Q: What does DFT-r2SCAN give for Co₂AsTe (#187)?
A: The lightness in the CIE L*a*b* color space is 80, the a* coordinate in CIELAB color space is -3, the b* is 13 and the chroma (C*_ab) is 13.

Q: What does DFT-r2SCAN give for Pd₂Ag₅Au₄ (#10)?
A: The lightness in the CIE L*a*b* color space is 83, the a* coordinate in CIELAB color space is -1, the b* is 5 and the chroma (C*_ab) is 5.